{"compound": "Mo12Ir2PtAl", "space_group": "Pmm2, orthorhombic", "system": "neutral H interstitial defect, supercell size: 32 atoms, reference: pure elements", "method": "DFT-r2SCAN", "defect formation enthalpy ΔHf [eV]": 0.40}
{"compound": "ScGeSb3Te7", "space_group": "P3m1, trigonal", "system": "neutral Te vacancy (site 7 of 7), supercell size: 36 atoms, reference: pure elements", "method": "rVV10", "defect formation enthalpy ΔHf [eV]": 1.56}
{"compound": "Cs3IrH6", "space_group": "Fm-3m, cubic", "method": "DFT-PBEsol", "remark": "without LO-TO splitting", "top zone-centre optical mode [cm⁻¹]": 2048}
{"compound": "Ca3Cu2Zn2Sb4", "space_group": "P-3m1", "method": "DFT-PBEsol", "density of states within about 0.4 eV of the Fermi energy [states/eV per atom]": 0.112}
{"compound": "Ge5Te6 (1 1 0)", "space_group": "C2/m, monoclinic", "system": "17.5 Å thick", "method": "mTASK", "remark": "doubtful: the cells may differ in a second way, such as a distortion that only some of them made, so their differences needn't come from the stated change", "electron work function [eV]": 4.71}
{"compound": "ordered In0.125Al0.875P0.25As0.75", "space_group": "Pm, monoclinic", "system": "Ga substitutional on Al (site 6 of 7), sublattice concentration 1/14", "method": "DSH", "calculated widest DOS gap near the Fermi level EF [eV]": 2.229, "calculated energy gap between occupied and unoccupied states [eV]": 2.229}
{"compound": "CuCoNiS4", "space_group": "Imma, orthorhombic", "system": "neutral Co-on-Ni antisite defect, supercell size: 28 atoms, reference: pure elements", "method": "r2SCAN+rVV10", "defect formation enthalpy ΔHf [eV]": -0.30}
{"compound": "TiNiP (0 0 1)", "space_group": "Pnma, orthorhombic", "system": "13.7 Å thick", "method": "DFT-r2SCAN", "mean distance to the closest neighbouring atom [Å]": 2.345, "slab thickness d between the centres of the outermost atoms [Å]": 12.59, "shortest interatomic distance d_min [Å]": 2.227}
{"compound": "SrIn2N2 (11-20)", "space_group": "P63/mmc, hexagonal", "system": "5.2 Å thick", "method": "DFT (LDA)", "remark": "doubtful: it includes the strain energy of another functional's geometry", "γ_surf [J m⁻²]": 1.46}
{"compound": "ordered SnS0.8Se1.2", "space_group": "P3m1, trigonal", "system": "Sb substitutional on Sn (site 4 of 5), sublattice concentration 1/15", "method": "PET-OMat-S+D3(BJ) (machine-learned potential)", "substitution energy E_sub [eV]": 0.86}
{"compound": "TiAl3", "space_group": "I4/mmm, tetragonal", "method": "DFT-PBEsol", "density of states within about 0.4 eV of the Fermi energy [states/eV per atom]": 0.382}
{"compound": "YCu2Sb2S2O4", "space_group": "I4/mmm, tetragonal", "system": "neutral Sb vacancy, supercell of 44 atoms", "method": "r2SCAN+D3(BJ)", "average nearest-neighbor outward relaxation at the defect site [Å]": 0.323, "greatest distance moved by any host atom [Å]": 0.323}
{"compound": "CrGaSe3", "space_group": "P21/m, monoclinic", "method": "r2SCAN+rVV10", "ΔHf [eV per atom]": -0.72}
{"compound": "GeO", "space_group": "Imm2, orthorhombic", "system": "nanosheet, 1L", "method": "SevenNet-l3i5 (machine-learned potential)", "remark": "doubtful: it includes the strain energy of another functional's geometry", "ΔHf [eV per atom]": -1.09}
{"compound": "Ta5VMo4", "space_group": "P4/mmm, tetragonal", "method": "SevenNet-0 (machine-learned potential)", "Hill-averaged shear modulus GH [GPa]": 40.10, "Young's modulus (Voigt–Reuss–Hill average) [GPa]": 113.7, "second-order elastic constant C11 [GPa]": 294.3, "second-order elastic constant C12 [GPa]": 196.9, "second-order elastic constant C13 [GPa]": 198.0, "second-order elastic constant C33 [GPa]": 293.6}
{"compound": "Rh3NiZn4", "space_group": "P4/mmm, tetragonal", "method": "BLYP", "density of states within about 0.4 eV of the Fermi energy [states/eV per atom]": 0.594}